Simulation summary

Sb2S3, nanosheet, -1% biaxial strain in its plane; PBEsol+D3; lowest zone-center optical phonon frequency (negative if imaginary) 60.47 cm-1
Cd2SeTe in R3m, -2% biaxial strain in the (0001) plane; Stillinger-Weber (force field); lowest zone-center optical phonon frequency (negative if imaginary) 62.75 cm-1
ordered In0.25Ga0.75Te in P3m1, #156; rVV10; lowest zone-center optical phonon frequency (negative if imaginary) 18.75 cm-1
ordered Sn0.5Si0.5O2 in Cmmm, #65, +1% uniaxial strain along [100], other dimensions held; GGA-PBE; lowest zone-center optical phonon frequency (negative if imaginary) 150.3 cm-1; average high-frequency dielectric constant 4.205
Al3P2As in P3m1, #156, +0.75% uniaxial strain along [0001]; GGA-PBEsol; lowest zone-center optical phonon frequency (negative if imaginary) 74.91 cm-1
Hg3Sb in Pmm2, #25, on the lattice of Ag3Sb; DFT-LDA; lowest zone-center optical phonon frequency (negative if imaginary) 46.95 cm-1
hcp Co, +2.4% biaxial strain in the (0001) plane; EAM (force field); lowest zone-center optical phonon frequency (negative if imaginary) 172.6 cm-1
Pt2Mo-type VNi2 in Immm, -2% uniaxial strain along [100]; r²SCAN; lowest zone-center optical phonon frequency (negative if imaginary) 185.5 cm-1